First-principles data

Q: What does DFT (r2SCAN) give for rhombohedral CaBi₂ScO₆ (calcium bismuth scandium oxide) [R3, rhombohedral]?
A: The DOS effective mass md* of the conduction band is 0.64 m_e, the effective density of states for electrons at T = 300 K is 1.3e+19 per cm³, the energy separation to the next conduction band of the same spin is 3.75 eV, the spin splitting between the conduction band edges is 3.34 eV, the effective mass of a hole (m*h) is 4.7 m_e and the m*_DOS,h is 3.4 m_e.

Task: estimate the DFT (r2SCAN) result for monoclinic Ta-Nb compound Ta₂Nb₉ [C2/m, monoclinic].
Answer: cell volume per atom 18.0 Å3/atom

Task: estimate the r2SCAN+rVV10 result for rhombohedral CeNaPo₂ [R-3m, rhombohedral].
Answer: me* in the ab plane 13 m_e

Task: estimate the DFT (r2SCAN) result for Fe5Zn4 [I4/mmm].
Answer: first-neighbor distance r(Fe–Zn) 2.57 angstrom

Task: estimate the DFT (r2SCAN) result for tetragonal Cu-Ag-Au compound Cu₂AgAu [P4/mmm, tetragonal].
Answer: E_form 0.01 eV atom⁻¹

Task: estimate the DFT (r2SCAN) result for CoPt [R-3m].
Answer: N(EF) with SOC 0.84 per eV per atom and atomisation energy per atom including spin-orbit effects 4.89 eV atom⁻¹

Task: estimate the r2SCAN+rVV10 result for Sr6P3O2 [I4/mmm].
Answer: ρ × λ (worst axis) 316 ×10⁻¹⁶ Ω m²

Q: What does r2SCAN+U give for PbCuF5 [P-1]?
A: The magnitude of ms(Cu) with SOC is 0.76 μ_B.

Q: What does DFT (r2SCAN) give for hexagonal YbCN₃H₃ [P6₃/m, hexagonal]?
A: The shear elastic modulus is 23.5 GPa, the tensile modulus is 59.1 GPa, the Poisson coefficient is 0.26, the theoretical density is 4.74 g/cm³, the bulk modulus of elasticity is 40.8 GPa and the A^U is 1.9.

Task: estimate the DFT (r2SCAN) result for monoclinic Hg₂HF₆ [C2/m, monoclinic].
Answer: imaginary part of the dielectric constant due to interband transitions at 3 eV 1.3 and imaginary part of the dielectric constant due to interband transitions at 5 eV 1.6

Q: What does r2SCAN+rVV10 give for C7H7ClO4 [P-1]?
A: The energy separation between the two highest valence bands is 0.00 eV.

Q: What does r2SCAN shifted to the HSE06 gap + spin-orbit coupling give for hexagonal Te (tellurium) [P6₃mc, hexagonal]?
A: The computed absorption threshold measured from the band-gap energy is 0.07 eV, the optical absorption edge at 10 μm⁻¹ (direct transitions only) is 0.58 eV, the α at 589 nm (direct transitions only) is 120 per μm and the ideal solar conversion efficiency of a 0.5 micron thick PV cell without phonon-assisted absorption is 4.3 %.